{"formula": "LaH2 (111) (Fm-3m) grown on YSe (100) (Fm-3m)", "xc": "r2SCAN+rVV10", "ideal work of separation (W_sep) [J m⁻²]": 0.98, "closest atomic contact across the interface [Å]": 2.13, "CPD [eV]": -0.14}
{"formula": "Bi (0001)/polar orthorhombic hafnia-structured HfO2 (110) stack", "xc": "r2SCAN+rVV10", "remark": "this method failed a lab check: a work of adhesion's change between two substrates", "separation work [J m⁻²]": 0.56, "work of adhesion Wad (at most 2γ_metal) [J m⁻²]": 0.56, "angle of contact [deg]": 38}
{"formula": "NiTe2 (0001) (P-3m1) grown on Mg4Ta2O9 (0001) (P-3c1)", "xc": "r2SCAN+rVV10", "remark": "this method failed a lab check: work of separation", "ideal work of separation (W_sep) [J m⁻²]": 0.42}
{"formula": "Ca (100) (Fm-3m) grown on SnSe (010) (Cmcm)", "xc": "r2SCAN+rVV10", "remark": "this method failed a lab check: work of separation", "ideal work of separation (W_sep) [J m⁻²]": 2.30}